Calculated properties

Calculations on a surface Ti atom (bonded to 5 N, and to Cl of the adsorbate; 0.1 Å below the adsorbate-free surface's top heavy atom; one of 2 alike) beside intact adsorbed AlMeCl2 on pristine TiN(100) (adsorption density 0.86 nm⁻²) with RPBE ΔSCF on r2SCAN+rVV10 geometries (remark: its lab check passed, but had no case like this) yield a Ti 2p3/2 binding energy shift relative to the substrate peak of 0.05 eV.
Calculations on a Ti atom (in Cl3Ti; bonded to 3 Cl, and to 2 O of the surface) of the adsorbed product of the step TiCl3* → TiCl2* + Cl* (earlier: TiCl4 dissociates at its bond to Cl) on clean (-111) face of HfO2 in the monoclinic phase (adsorption density 0.76 nm⁻²) with PBEsol ΔSCF on r2SCAN+rVV10 geometries (remark: not checked against measurements; the product may have lower forms; less sure, as electrons probably drifted into a level that the hole pulls down; less sure for a transition metal in a compound) yield a ΔBE(Ti 2p3/2) vs. gas-phase TiCl4 (reference Ti bonded to 4 Cl) of -1.89 eV.
With r2SCAN ΔSCF on r2SCAN+rVV10 geometries, we obtain for a surface Ti atom (bonded to 5 O, and to N of the adsorbate; 0.7 Å below the adsorbate-free surface's top heavy atom) beside intact adsorbed benzotriazole on clean (101)-oriented anatase-type TiO2 surface (adsorption density 0.86 nm⁻²) (remark: its lab check passed, but had no case like this; less sure, as electrons probably drifted into a level that the hole pulls down; less sure for a transition metal in a compound) a Ti 2p3/2 binding energy shift relative to the substrate peak of -0.02 eV and a screening component of the substrate-referenced titanium 2p3/2 binding-energy shift of 0.16 eV.
Calculations on a Ti atom (bonded to 4 F, and to 2 O of the surface) of intact adsorbed TiF4 on (0001)-oriented crystalline SiO2 (α-quartz) with 9.7 geminal surface hydroxyls per nm² (adsorption density 0.70 nm⁻²) with PBEsol ΔSCF on r2SCAN+rVV10 geometries (remark: not checked against measurements; less sure, as electrons probably drifted into a level that the hole pulls down; less sure for a transition metal in a compound) yield a ΔBE(Ti 2p3/2) vs. gas-phase TiF4 (reference Ti bonded to 4 F) of -2.21 eV.